DFT results

amorphous Al2O3, one Kr atom, at one cell's bottleneck, centred 1.73 Å from the nearest atom of the undisturbed glass, closest contact Kr to O 2.57 Å; PBE0-D3(BJ) on r2SCAN+rVV10 geometries (remark: not checked against measurements; a learned potential made the glass; bonds of the glass change; the gas only turns or shifts at the saddle; one of the path's saddles is unconfirmed, so the barrier may be too low; a lower path may be missing); barrier to permeation (highest point of the easiest path through the glass, relative to the free gas) 6.88 eV; barrier to diffusion (highest point of the easiest path through the glass, relative to the lowest site) 4.62 eV
borophosphosilicate glass (BPSG) with 3 B and 2 P atoms per 14 Si atoms (Si₂₈B₆P₄O₇₅ cell), one HCl molecule, at the bottleneck of one simulation cell, within a ring of 7 Si, 2 B and 9 O, centered 2.1 Å from the nearest atom of the unperturbed glass, shortest contact H···O 1.95 Å; PBE0-D3(BJ) on r2SCAN+rVV10 geometries (remark: not checked against measurements; the glass is a bond-switching model; for the intact gas, which may also react with the glass; the top is approximate, as no saddle converged); barrier to permeation (highest point of the easiest path through the glass, relative to the free gas) 0.61 eV; barrier to diffusion (highest point of the easiest path through the glass, relative to the lowest site) 1.14 eV
amorphous HfO2, one Ar atom, at one cell's bottleneck, in a ring of 5 Hf and 5 O atoms, centred 1.43 Å from the nearest atom of the undisturbed glass, closest contact Ar to O 2.46 Å; PBE0-D3(BJ) on r2SCAN+rVV10 geometries (remark: not checked against measurements; a learned potential made the glass; bonds of the glass change); barrier to permeation (highest point of the easiest path through the glass, relative to the free gas) 5.41 eV; barrier to diffusion (highest point of the easiest path through the glass, relative to the lowest site) 4.57 eV
amorphous Si₂N₂O network, one He atom, at the bottleneck of one simulation cell, within a ring of 6 Si, 4 N and 2 O, centered 1.88 Å from the nearest atom of the unperturbed glass, shortest contact He···O 2.02 Å; r2SCAN on r2SCAN+rVV10 geometries (remark: not checked against measurements; a learned potential made the glass); barrier to permeation (highest point of the easiest path through the glass, relative to the free gas) 1.23 eV; barrier to diffusion (highest point of the easiest path through the glass, relative to the lowest site) 1.20 eV
amorphous SiO₂ with one OH group per six Si atoms (Si₃₆O₇₅H₆ model), one HF molecule, single-cell bottleneck in a ring containing 9 silicon and 9 oxygen atoms, center-to-nearest-atom distance 2.17 Å in the pristine glass, closest approach 1.73 Å between H and O; PBE0-D3(BJ) on r2SCAN+rVV10 geometries (remark: not checked against measurements; the glass is a bond-switching model); barrier to permeation (highest point of the easiest path through the glass, relative to the free gas) -0.05 eV; barrier to diffusion (highest point of the easiest path through the glass, relative to the lowest site) 0.56 eV
amorphous SiO2, one H2 molecule, at one cell's bottleneck, in a ring of 9 Si and 9 O atoms, centred 2.6 Å from the nearest atom of the undisturbed glass, closest contact H to O 2.39 Å; PBE0-D3(BJ) on r2SCAN+rVV10 geometries (remark: not checked against measurements; a learned potential made the glass; one of the path's saddles is unconfirmed, so the barrier may be too low); barrier to permeation (highest point of the easiest path through the glass, relative to the free gas) -0.04 eV; barrier to diffusion (highest point of the easiest path through the glass, relative to the lowest site) 0.10 eV
H-containing amorphous SiOCN (11 at.% H, simulated as Si₄₀O₄₀N₁₈C₁₀H₁₄), one Kr atom, at the bottleneck window of one cell, a ring made up of 9 Si, 6 N and 3 O, centered 1.64 Å from the nearest atom of the guest-free glass, shortest contact r(Kr···H) = 2.42 Å; r2SCAN on r2SCAN+rVV10 geometries (remark: not checked against measurements; the glass is a bond-switching model); barrier to permeation (highest point of the easiest path through the glass, relative to the free gas) 1.80 eV; barrier to diffusion (highest point of the easiest path through the glass, relative to the lowest site) 1.87 eV
hydrogen-free silicon oxycarbide glass with 9 atomic percent carbon (simulated as Si₄₂C₁₀O₆₄), one NH3 molecule, at the bottleneck of one cell, ring of 9 Si, 2 C and 7 O atoms, centered 1.71 Å from the nearest atom of the unperturbed glass, shortest N–Si distance 1.90 Å; rev-vdW-DF2 on r2SCAN+rVV10 geometries (remark: not checked against measurements; the glass is a bond-switching model; for the intact gas, which may also react with the glass); barrier to permeation (highest point of the easiest path through the glass, relative to the free gas) 0.58 eV; barrier to diffusion (highest point of the easiest path through the glass, relative to the lowest site) 1.85 eV
amorphous Al3O3N, one He atom, at one cell's bottleneck, in a ring of 4 Al, 1 N and 3 O atoms, centred 0.97 Å from the nearest atom of the undisturbed glass, closest contact He to O 1.87 Å; rev-vdW-DF2 on r2SCAN+rVV10 geometries (remark: not checked against measurements; a learned potential made the glass; bonds of the glass change); barrier to permeation (highest point of the easiest path through the glass, relative to the free gas) 2.28 eV; barrier to diffusion (highest point of the easiest path through the glass, relative to the lowest site) 1.88 eV
Si₄₆N₃₂C₂₆H₂₈ model of a-SiCN:H at 21 at% H, one NO molecule; r2SCAN+rVV10 (remark: not checked against measurements; the glass is a bond-switching model; the search can miss sites where the gas takes an electron or reacts; for the intact gas, which may also react with the glass; may be too low, as a cell with no path isn't counted; in some cells the gas reacts beyond the saddle); barrier to permeation (highest point of the easiest path through the glass, relative to the free gas, median over 3 cells) 0.89 eV; barrier to permeation with zero-point energy (highest point of the easiest path through the glass, relative to the free gas, median over 3 cells) 0.94 eV; barrier to diffusion (highest point of the easiest path through the glass, relative to the lowest site, median over 3 cells) 1.27 eV; barrier to diffusion with zero-point energy (highest point of the easiest path through the glass, relative to the lowest site, median over 3 cells) 1.30 eV
amorphous ZrO2, one Ar atom, at one cell's bottleneck, centred 2.23 Å from the nearest atom of the undisturbed glass, closest contact Ar to O 2.59 Å; PBE0-D3(BJ) on r2SCAN+rVV10 geometries (remark: not checked against measurements; a learned potential made the glass; bonds of the glass change; what the saddle joins is unconfirmed; the barrier is only a lower bound for its path); barrier to permeation (highest point of the easiest path through the glass, relative to the free gas) 5.12 eV; barrier to diffusion (highest point of the easiest path through the glass, relative to the lowest site) 3.91 eV
porous OSG (SiCOH) network of composition Si₂₇C₁₈O₄₅H₅₄ with three Si atoms for every two methyl groups, one Cl2 molecule, in the limiting constriction of one cell, whose centre lies 2.44 Å from the nearest atom of the undistorted network, shortest contact 2.81 Å for Cl···H; PBE0-D3(BJ) on r2SCAN+rVV10 geometries (remark: not checked against measurements; the glass is a bond-switching model; for the intact gas, which may also react with the glass); barrier to permeation (highest point of the easiest path through the glass, relative to the free gas) -0.24 eV; barrier to diffusion (highest point of the easiest path through the glass, relative to the lowest site) 0.23 eV
H-containing amorphous SiBCN (8 at.% H, simulated as Si₂₈B₂₄N₅₄C₈H₁₀), one Ar atom; r2SCAN on r2SCAN+rVV10 geometries (remark: not checked against measurements; the glass is a bond-switching model); barrier to permeation (highest point of the easiest path through the glass, relative to the free gas, median over 5 cells) 1.76 eV
fluorosilicate glass (SiOF) with 7% F (modelled as Si36F8O68), one Kr atom, at one cell's bottleneck, in a ring of 7 Si and 7 O atoms, centred 2.02 Å from the nearest atom of the undisturbed glass, closest contact Kr to O 2.79 Å; PBE0-D3(BJ) on r2SCAN+rVV10 geometries (remark: not checked against measurements; the glass is a bond-switching model); barrier to permeation (highest point of the easiest path through the glass, relative to the free gas) 1.31 eV; barrier to diffusion (highest point of the easiest path through the glass, relative to the lowest site) 1.59 eV
OSG network (SiCOH) of composition Si₃₀C₁₀O₅₅H₃₀ with a third as many CH3 groups as silicon atoms, one N2 molecule, in the limiting constriction of one cell, whose centre lies 2.17 Å from the nearest atom of the undistorted network, shortest contact 2.44 Å for N···H; rev-vdW-DF2 on r2SCAN+rVV10 geometries (remark: not checked against measurements; the glass is a bond-switching model; what the saddle joins is unconfirmed; the barrier is only a lower bound for its path); barrier to permeation (highest point of the easiest path through the glass, relative to the free gas) 0.49 eV; barrier to diffusion (highest point of the easiest path through the glass, relative to the lowest site) 0.77 eV
amorphous Al2SiO5, one H2O molecule, at one cell's bottleneck, centred 1.8 Å from the nearest atom of the undisturbed glass, closest contact H to O 1.56 Å; r2SCAN+rVV10 (remark: not checked against measurements; a learned potential made the glass; bonds of the glass change; for the intact gas, which may also react with the glass); barrier to permeation (highest point of the easiest path through the glass, relative to the free gas) 0.73 eV; barrier to diffusion (highest point of the easiest path through the glass, relative to the lowest site) 2.46 eV; zero-point correction to the barrier to permeation 0.11 eV
hydrogenated amorphous silicon nitride (SiN:H) with 20% H (modelled as Si44N62H26), one H2O molecule, at one cell's bottleneck, centred 0.62 Å from the nearest atom of the undisturbed glass, closest contact H to H 1.40 Å; r2SCAN on r2SCAN+rVV10 geometries (remark: not checked against measurements; the glass is a bond-switching model; for the intact gas, which may also react with the glass); barrier to permeation (highest point of the easiest path through the glass, relative to the free gas) 1.86 eV; barrier to diffusion (highest point of the easiest path through the glass, relative to the lowest site) 2.33 eV
organosilicate glass (SiCOH) with 25% of its bridges as Si-CH₂-Si (Si₃₂C₁₆O₄₈H₃₂ model), one Kr atom, at the bottleneck window of one cell, a ring made up of 10 Si, 3 C and 7 O, centered 1.6 Å from the nearest atom of the guest-free glass, shortest contact r(Kr···H) = 2.42 Å; r2SCAN+rVV10 (remark: not checked against measurements; the glass is a bond-switching model); barrier to permeation (highest point of the easiest path through the glass, relative to the free gas) 1.48 eV; barrier to diffusion (highest point of the easiest path through the glass, relative to the lowest site) 1.79 eV; zero-point correction to the barrier to permeation 0.02 eV
amorphous HfSiO₄ network, one He atom, at the bottleneck of one simulation cell, within a ring of 3 Hf, 2 Si and 5 O, centered 2.01 Å from the nearest atom of the unperturbed glass, shortest contact He···O 2.28 Å; rev-vdW-DF2 on r2SCAN+rVV10 geometries (remark: not checked against measurements; a learned potential made the glass); barrier to permeation (highest point of the easiest path through the glass, relative to the free gas) 0.53 eV; barrier to diffusion (highest point of the easiest path through the glass, relative to the lowest site) 0.55 eV
a-C:H with 36 at.% H (modeled as C₉₆H₅₄), one Xe atom; r2SCAN+rVV10 (remark: not checked against measurements; the glass is a bond-switching model; in some cells the gas is partly an ion, which semilocal DFT favours); barrier to permeation (highest point of the easiest path through the glass, relative to the free gas, median over 5 cells) 4.22 eV; barrier to permeation with zero-point energy (highest point of the easiest path through the glass, relative to the free gas, median over 5 cells) 4.24 eV; barrier to diffusion (highest point of the easiest path through the glass, relative to the lowest site, median over 5 cells) 4.01 eV; barrier to diffusion with zero-point energy (highest point of the easiest path through the glass, relative to the lowest site, median over 5 cells) 4.01 eV
hydrogenated amorphous silicon carbide (SiC:H) with 42% H (modelled as Si40C44H60), one CO2 molecule, at one cell's bottleneck, centred 1.73 Å from the nearest atom of the undisturbed glass, closest contact O to H 2.02 Å; rev-vdW-DF2 on r2SCAN+rVV10 geometries (remark: not checked against measurements; the glass is a bond-switching model; for the intact gas, which may also react with the glass); barrier to permeation (highest point of the easiest path through the glass, relative to the free gas) 1.28 eV; barrier to diffusion (highest point of the easiest path through the glass, relative to the lowest site) 1.38 eV
organosilicate glass (SiCOH) with one methyl group to each Si (modelled as Si22C22O33H66), one HF molecule, at one cell's bottleneck, centred 0.51 Å from the nearest atom of the undisturbed glass, closest contact H to O 1.57 Å; rev-vdW-DF2 on r2SCAN+rVV10 geometries (remark: not checked against measurements; the glass is a bond-switching model; a lower path may be missing); barrier to permeation (highest point of the easiest path through the glass, relative to the free gas) -0.06 eV; barrier to diffusion (highest point of the easiest path through the glass, relative to the lowest site) 0.49 eV
amorphous Nb2O5, one H2 molecule; r2SCAN+rVV10 (remark: not checked against measurements; a learned potential made the glass); barrier to permeation (highest point of the easiest path through the glass, relative to the free gas, median over 5 cells) 0.70 eV; barrier to permeation with zero-point energy (highest point of the easiest path through the glass, relative to the free gas, median over 5 cells) 0.84 eV; barrier to diffusion (highest point of the easiest path through the glass, relative to the lowest site, median over 5 cells) 0.86 eV; barrier to diffusion with zero-point energy (highest point of the easiest path through the glass, relative to the lowest site, median over 5 cells) 0.89 eV
amorphous AlN network, one Kr atom, at the bottleneck of one cell, in a ring of 6 Al and 6 N atoms, centered 1.61 Å from the nearest atom of the unperturbed glass, shortest contact Kr–Al 2.47 Å; r2SCAN+rVV10 (remark: not checked against measurements; a learned potential made the glass; bonds of the glass change; a lower path may be missing); barrier to permeation (highest point of the easiest path through the glass, relative to the free gas) 9.19 eV; barrier to diffusion (highest point of the easiest path through the glass, relative to the lowest site) 5.96 eV; zero-point correction to the barrier to permeation 0.03 eV
amorphous Si₄O₅N₂ network, one He atom, at the bottleneck of one simulation cell, within a ring of 6 Si, 1 N and 5 O, centered 2.13 Å from the nearest atom of the unperturbed glass, shortest contact He···O 2.27 Å; rev-vdW-DF2 on r2SCAN+rVV10 geometries (remark: not checked against measurements; a learned potential made the glass); barrier to permeation (highest point of the easiest path through the glass, relative to the free gas) 0.41 eV; barrier to diffusion (highest point of the easiest path through the glass, relative to the lowest site) 0.47 eV
hydrogenated amorphous silicon, with 10% H (modelled as H12Si108), one Ar atom, at one cell's bottleneck, in a ring of 11 Si atoms, centred 1.8 Å from the nearest atom of the undisturbed glass, closest contact Ar to H 2.40 Å; r2SCAN+rVV10 (remark: not checked against measurements; a learned potential made the glass; bonds of the glass change); barrier to permeation (highest point of the easiest path through the glass, relative to the free gas) 4.20 eV; barrier to diffusion (highest point of the easiest path through the glass, relative to the lowest site) 4.43 eV; zero-point correction to the barrier to permeation 0.03 eV
sp²-hybridized amorphous BN, one H2 molecule, at the bottleneck of one cell, in a ring of 8 B and 8 N atoms, centered 2.03 Å from the nearest atom of the unperturbed glass, shortest contact H–B 2.16 Å; r2SCAN on r2SCAN+rVV10 geometries (remark: not checked against measurements; the glass is a bond-switching model; for the intact gas, which may also react with the glass); barrier to permeation (highest point of the easiest path through the glass, relative to the free gas) 0.61 eV; barrier to diffusion (highest point of the easiest path through the glass, relative to the lowest site) 0.62 eV
amorphous SiOₓ with x = 1.5 (modelled as Si44O66), one H2O molecule, at one cell's bottleneck, in a ring of 8 Si and 6 O atoms, centred 2.11 Å from the nearest atom of the undisturbed glass, closest contact H to O 1.64 Å; PBE0-D3(BJ) on r2SCAN+rVV10 geometries (remark: not checked against measurements; the glass is a bond-switching model); barrier to permeation (highest point of the easiest path through the glass, relative to the free gas) 0.50 eV; barrier to diffusion (highest point of the easiest path through the glass, relative to the lowest site) 1.08 eV
phosphosilicate glass with one P to eight Si (modelled as Si32P4O74), one HF molecule; r2SCAN+rVV10 (remark: not checked against measurements; the glass is a bond-switching model; in some cells a lower path may be missing); barrier to permeation (highest point of the easiest path through the glass, relative to the free gas, median over 5 cells) -0.11 eV; barrier to permeation with zero-point energy (highest point of the easiest path through the glass, relative to the free gas, median over 5 cells) -0.04 eV; barrier to diffusion (highest point of the easiest path through the glass, relative to the lowest site, median over 5 cells) 0.69 eV; barrier to diffusion with zero-point energy (highest point of the easiest path through the glass, relative to the lowest site, median over 5 cells) 0.68 eV